Computed values

We ran transition-state theory on ωB97M-V//r2SCAN+rVV10 on the reaction Si-H* + Ru(PhEt)(Et-chd) → Si-Ru(Et-chd)(PhEt·H)* (Ru(PhEt)(Et-chd) = (1-ethyl-1,4-cyclohexadiene)(ethylbenzene)ruthenium) on SiO2(101) (α-cristobalite, 4.9 Si-H/nm²) (cell footprint 1.63 nm², gas pressure set to 10 Pa) (remark: r2SCAN+rVV10 missed its lab check on sticking probabilities; a lower path may exist; with estimated vibrations) and found that its log10 of the rate constant of the reaction from the adsorbed state in s⁻¹ (250 °C) is -1.5.
When the reaction Mo(CO)6 → MoC6O6* (in which the surface's O-H bond parts) on hydroxylated monoclinic HfO2(-111), with 2.3 terminal OH and 2.3 bridging OH per nm² (1.31 nm² cell) is calculated with r2SCAN+rVV10, the length of the new C-O bond in the product is 1.32 Å.
We ran transition-state theory on r2SCAN+rVV10 on the reaction C2H5S* → C2H4 + S* + H* at a full inhibitor layer of diethyl sulfide (bound by Et2S → C2H5S* + C2H5*; 2.2 per nm²) on bare TiN(100) (1.78 nm² cell) (remark: this method missed its lab check on layers' densities and losses; with estimated vibrations) and found that its log10 of the rate constant of desorption of the gaseous product in s⁻¹ (250 °C) is 11.5.
We ran transition-state theory on rev-vdW-DF2//r2SCAN+rVV10 on the reaction MoCl5 → MoCl4* + Cl* on clean Ru(10-10) (cell footprint 0.92 nm², gas pressure set to 10 Pa) (remark: this method missed its lab check on sticking probabilities; its electronic state is in doubt; r2SCAN+rVV10's magnetism here may be an artefact) and found that its log10 of the net rate per site in s⁻¹, ignoring competing reactions (150 °C) is 4.2, its log10 of the net rate per site in s⁻¹, ignoring competing reactions (250 °C) is 4.1, its log10 of the net rate per site in s⁻¹, ignoring competing reactions (350 °C) is 4.1 and its log10 of the net rate per site in s⁻¹, ignoring competing reactions (450 °C) is 4.0.
We ran transition-state theory on r2SCAN+rVV10 on the reaction Ru(dmpd)* + H2 → RuH* + Hdmpd on amorphous Ta2O5 with 4.7 OH per nm², carrying the product of O-H* + Ru(dmpd)2 → O-Ru(dmpd)* + Hdmpd (1.27 nm² cell, gas at 10 Pa) (remark: not checked against measurements; one patch of a glass that a learned potential made; the precursor's own reaction is doubtful; the reference surface relaxed to a lower form; the slab has a lower form) and found that its Arrhenius activation energy of desorption of the gaseous product (250 °C) is 3.21 eV, its log10 of the prefactor of desorption of the gaseous product in s⁻¹ (250 °C) is 20.2 and its log10 of the rate constant of desorption of the gaseous product in s⁻¹ (250 °C) is -10.7.
We ran rev-vdW-DF2//r2SCAN+rVV10 on the reaction Ru(EtCp)2 → C14H17Ru* + H* (by C-H scission, on the surface's metal atoms; Ru(EtCp)2 = bis(ethylcyclopentadienyl)ruthenium) at a full inhibitor layer of (dimethylamino)trimethylsilane (bound by SiMe3(NMe2) → SiC3H9* + C2H6N*; 1.2 per nm²), less one molecule per cell, on (110) face of tungsten with a half monolayer of atomic oxygen adsorbed in threefold hollow positions (2×1 periodicity) (1.70 nm² supercell) (remark: not checked against measurements) and found that its transition-state energy (relative to the separated reactants) is -0.21 eV, its activation barrier (from the adsorbed state) is 0.80 eV, its shift of the transition-state energy by the inhibitor (inhibited less uninhibited surface, each at its best site) is 0.05 eV and its reaction energy (from the separated reactants to the adsorbed products) is -0.82 eV.
When the reaction Ru(PhEt)(Et-chd) → Ru(PhEt)* + Et-chd* (Ru(PhEt)(Et-chd) = (1-ethyl-1,4-cyclohexadiene)(ethylbenzene)ruthenium) at a full inhibitor layer of acetic acid (bound by AcOH → C2H3O2* + ½ H2; 6.7 per nm²) on clean Cu(111) (cell footprint 1.48 nm², gas pressure set to 10 Pa) is calculated with transition-state theory on r2SCAN+rVV10 (remark: not checked against measurements; a surface atom is drawn up, over an unknown barrier; from a constrained structure, not a true saddle; the final products' energy is unknown; with estimated vibrations), the log10 of the net rate per site in s⁻¹, ignoring competing reactions (150 °C) is -29.5, the log10 of the net rate per site in s⁻¹, ignoring competing reactions (250 °C) is -23.8 and the log10 of the net rate per site in s⁻¹, ignoring competing reactions (350 °C) is -19.8.
When the reaction [C5H13O2Si]* + Ru(tmm)(CO)3 → [C5H13O2Si]Ru(tmm)(CO)2* + CO (Ru(tmm)(CO)3 = tricarbonyl(trimethylenemethane)ruthenium) at a full inhibitor layer of trimethoxy(propyl)silane (bound by Si(nPr)(OMe)3 → SiC5H13O2* + CH2O* + ½ H2; 2.0 per nm²) on clean Mo(110) (cell footprint 1.54 nm², gas pressure set to 10 Pa) is calculated with transition-state theory on rev-vdW-DF2//r2SCAN+rVV10 (remark: not checked against measurements; from a constrained structure, not a true saddle; with estimated vibrations), the log10 of the rate constant of the reaction from the adsorbed state in s⁻¹ (250 °C) is -8.1.
When the reaction O-H* + MoCl5 → O-MoCl4* + HCl at a full inhibitor layer of FC6H4NH2 (bound by FC6H4NH2 + OH* → C6H5NF* + H2O; 3.6 per nm²) on a-Al2O3 with a surface OH coverage of 7.2 per nm² (1.11 nm² supercell) is calculated with rev-vdW-DF2//r2SCAN+rVV10 (remark: not checked against measurements; from a constrained structure, not a true saddle; one patch of a glass that a learned potential made; the adsorbed precursor is ionized, so this holds only at about one per cell; the slab has a lower form), the activation barrier (from the adsorbed state) is 1.57 eV.